## SnPbSi2Ge4 in I-4, #82, biaxially strained by +2% in the (001) plane
PET-OMat-S (machine-learned potential) results
energy relative to the unstrained cell: 5.662 meV/atom
mean in-plane stress, positive in tension: 1.702 GPa

## NaFeO2 in R-3m, #166, +0.8% uniaxial strain parallel to [0001]
CHGNet 0.3.0 (machine-learned potential) results
energy relative to the unstrained cell: 0.236 meV/atom
uniaxial stress, positive in tension: 0.857 GPa

## WMo3S8 in Imm2, #44, biaxially strained by -1% in the (010) plane
PBE+D3(BJ) results
energy relative to the unstrained cell: 3.413 meV/atom
mean in-plane stress, positive in tension: -2.976 GPa

## BaSrTi2O6 in R3m, #160, biaxially strained by -1% in the (0001) plane
PBEsol results
energy relative to the unstrained cell: 2.962 meV/atom
mean in-plane stress, positive in tension: -3.686 GPa

## InAlO3 in R32, #155, biaxially strained by -1.2% in the (10-10) plane
MACE-MPA-0+D3(BJ) (machine-learned potential) results
energy relative to the unstrained cell: 3.069 meV/atom
mean in-plane stress, positive in tension: -3.886 GPa

## paraelectric LiNbO3, biaxially strained by -3% in the (0001) plane
WC results
energy relative to the unstrained cell: 17.77 meV/atom
mean in-plane stress, positive in tension: -9.316 GPa

## YLuAl2O6 in P-3m1, #164, ε_biax = +2% in the (0001) plane, all other strains zero
MACE-MPA-0 (machine-learned potential) results
energy relative to the unstrained cell: 10.03 meV/atom
mean in-plane stress, positive in tension: 6.548 GPa

## ε-Ag3Sn in Pmmn, -1.6% biaxial strain in the (001) plane
PET-OMAD-S (machine-learned potential) results
energy relative to the unstrained cell: 3.422 meV/atom
mean in-plane stress, positive in tension: -1.816 GPa